Calculated properties

With LAK on r2SCAN geometries, we obtain for an O atom (bonded to 2 Ga and 1 Zn; 2.80 Å from the defect) at an O vacancy holding two H (charge 0; as two H on metals; the missing O was bonded to 1 Ga and 2 Zn; nearest metals Ga at 1.9 Å, Zn at 1.9 Å, Zn at 2.1 Å, Zn at 3.1 Å and Ga at 3.3 Å) in amorphous indium gallium zinc oxide with an atomic ratio of In:Ga:Zn = 1:1:2 (remark: such values missed their lab check; a learned potential made the glass) a ¹⁷O quadrupole coupling C_Q (eQV_zz/h) of 3.95 MHz.